Task: estimate the VASP (PBEsol, Makov-Payne) result for threefold vacancy beside two Si in ZrO2 at Δμ(O) = −3 eV.
Answer: relaxation energy of the first electron 0.000 eV, optical depth of the first electron 0.000 eV, correlation energy U -1.24 eV and binding energy 1.69 eV